Simulation summary

Task: estimate the HSE result for Mg2AlO2N [I4/mmm].
Answer: theoretical electronic band gap 5.6 eV

Q: What does r²SCAN give for the (130) surface of LaRuSi₂ [Cmcm]?
A: The vacuum work function is 4.1 eV.

When InPO4 (orthorhombic, Cmcm) is measured, the band gap is 4.5 eV.
Task: estimate the HSE result for InPO4 [P21/c].
Answer: theoretical electronic band gap 4.8 eV

Q: What does a calculation of effective masses (r2SCAN on HSE06's structure, without spin-orbit coupling) give for Pb4B6O13 [I-43m]?
A: The magnitude of the exchange splitting of the conduction band edge is 0.00 eV, the splitting between the lowest and next conduction bands at the conduction band minimum is 0.00 eV, the minimum energy spacing between the highest and second-highest valence bands near the band edge is 0.00 eV, the smallest principal effective mass of holes is 8.29 m₀, the hole effective mass in the heaviest direction is 8.29 m₀ and the magnitude of the exchange splitting of the valence band edge is 0.00 eV.

Task: estimate the r²SCAN result for Co3B [I4/mcm].
Answer: formation energy -0.1 eV/atom

Task: estimate the r2SCAN+rVV10 result for the (0001) surface of LiGe₁₀MoTe₈Se₄ [P3m1].
Answer: surface energy σ 0.4 J/m^2

Q: What does r²SCAN give for BaSrCaH₄F₂ [I4mm]?
A: The magnetization M is 0.0 μ_B/atom.

Task: estimate the r2SCAN+rVV10 result for the (011) surface of GdSc₂₂AlTe₁₂S₂₄ [Pmm2].
Answer: surface energy σ 0.6 J/m^2

Q: What does r2SCAN+U give for Ca₈Mn₇Si₁₇O₄₈ [P1] (remark: the magnetic order is undecided)?
A: The magnetization M is 0.1 μ_B/atom.

Q: What does r2SCAN+rVV10 give for Mg₈Bi₇ [P3̄m1]?
A: The ρ is 6.36 g/cm3, the energy relative to competing phases is 69 meV/atom, the energy of cohesion is 2.36 eV/atom and the density of states at the Fermi energy is 0.40 per eV per atom.

Task: estimate the HSE result for ZrRuTe [F4̄3m].
Answer: theoretical smallest direct gap 1.75 eV and theoretical E_g^SOC 1.70 eV

Task: estimate the HSE result for LiCa₂ZnAsTe₂ [R3m].
Answer: theoretical electronic band gap 1.6 eV

Q: What does r²SCAN give for the (112̄1) surface of TmCu₃I₃Cl₃ [P3̄1m]?
A: The surface energy σ is 0.2 J/m^2.

Task: estimate the r²SCAN result for Ti₂MoN₃ [R3̄m].
Answer: bulk modulus 312 GPa

Q: What does r²SCAN give for the (101) surface of CsAg₇Bi₈F₃₂ [P4/mmm]?
A: The surface energy σ is 0.3 J/m^2.

Q: What does HSE give for CsGaTiGeO₆ [C2]?
A: The theoretical smallest direct gap is 5.71 eV and the theoretical E_g^SOC is 5.69 eV.